DFT results

Calculations on Hf2Te (P63/mmc) with r²SCAN yield a net magnetic moment of 0.0 μB/atom.

Calculations on MgHg2Te3 (Cc) with r2SCAN+rVV10 yield a net magnetic moment of 0.0 μB/atom.

With r2SCAN+rVV10, we obtain for PbCdTe2 (R-3m) a net magnetic moment of 0.0 μB/atom.

Calculations on YMgAg (P-62m) with r²SCAN yield a net magnetic moment of 0.0 μB/atom.

With r2SCAN+rVV10, we obtain for Sc4SnTe4 (C2/m) a net magnetic moment of 0.0 μB/atom.

With HSE, we obtain for zinc-blende BePo (F-43m) a net magnetic moment of 0.0 μB/atom.

With GGA-PBEsol, we obtain for Zn15PtO16 (Cm) a net magnetic moment of 0.0 μB/atom.

Calculations on TiSn2Se4 (Pbam) with r2SCAN+rVV10 yield a net magnetic moment of 0.0 μB/atom.